Computed values

| formula | symmetry | system | theory | computed smallest direct gap [eV] |
|---|---|---|---|---|
| cubic IrSbTe | P2<sub>1</sub>3 | (111) plane strained biaxially by +1% | r²SCANh | 1.790 |
| SrZnBiF | P4/nmm | +1% biaxial strain in the (001) plane | Hartree-Fock | 5.271 |
| rhombohedral Pb<sub>4</sub>Cd<sub>3</sub>S<sub>3</sub>Se<sub>4</sub> | R3m | keeping the Mg<sub>3</sub>Pb<sub>4</sub>S<sub>3</sub>Se<sub>4</sub> lattice | hybrid DFT (HSE06) | 1.198 |
| orthorhombic InCdBr<sub>3</sub> | Pnma | keeping the MgInBr<sub>3</sub> lattice | HSE06@PBE | 2.816 |